Simulation summary

- SiO2 on Si(110), abrupt model: r²SCAN with HSE06 band edges (remark: the glass was annealed by switching bonds; doubtful; this method missed its lab check) internal photoemission threshold 3.76 eV